{"formula": "fluorinated monoclinic HfO2(-111), with 18.3 F per nm²", "case": "surface Hf atom (bonded to 4 F and 4 O; 2.2 Å below the adsorbate-free surface's top heavy atom) beside intact adsorbed NH3, coverage 0.76 per nm²", "xc": "PBEsol ΔSCF on r2SCAN+rVV10 geometries", "remark": "its lab check passed, but had no case like this; the surface is metastable, as it has a lower form; a bond of the surface opens; less sure for a transition metal in a compound", "Hf 4f7/2 relative binding energy (substrate line set to zero) [eV]": 1.02}
{"formula": "fluorinated m-ZrO2(-111) with 18.0 F/nm²", "case": "reaction Zr* + F* + Zn(C2H5)2(g) → Zr(C2H5)* + ZnF(C2H5)(g) at a top Zr atom (originally bonded to 6 F; already out on the surface, 6.4 Å from its lattice site), reconstructed surface, 1.33 nm² cell", "xc": "ωB97M-V//r2SCAN+rVV10", "remark": "not checked against measurements; includes a rearrangement of the surface; the surface has many rebuilt forms, and lower ones may exist; the surface is metastable, as it has a lower form", "reaction energy of ligand uptake [eV]": 1.00}